{"compound": "a free-standing (-101) film of 8 cation layers cut from monoclinic (P21/c) ZrO2", "system": "with 3 × (O replaced by NH) on each face per 35 Å² cell", "method": "r2SCAN+rVV10", "remark": "not checked against measurements", "cation sublattice layer spacing L1–L2 (L1 at the surface, both faces averaged) [Å]": 1.579, "cation sublattice layer spacing L2–L3 (L1 at the surface, both faces averaged) [Å]": 2.023, "cation sublattice layer spacing L3–L4 (L1 at the surface, both faces averaged) [Å]": 2.011, "cation sublattice layer spacing L4–L5 (L1 at the surface, both faces averaged) [Å]": 1.997}
{"compound": "freestanding HfO2 membrane with (010) faces and 12 cation layers, derived from the polar oIII polymorph (Pca2_1)", "system": "polar axis c, bare", "method": "r2SCAN+rVV10", "remark": "not checked against measurements", "cation sublattice layer spacing L1–L2 (L1 at the surface, both faces averaged) [Å]": 2.250, "cation sublattice layer spacing L2–L3 (L1 at the surface, both faces averaged) [Å]": 2.691, "cation sublattice layer spacing L3–L4 (L1 at the surface, both faces averaged) [Å]": 2.321, "cation sublattice layer spacing L4–L5 (L1 at the surface, both faces averaged) [Å]": 2.688, "cation sublattice layer spacing L5–L6 (L1 at the surface, both faces averaged) [Å]": 2.327, "cation sublattice layer spacing L6–L7 (L1 at the surface, both faces averaged) [Å]": 2.687}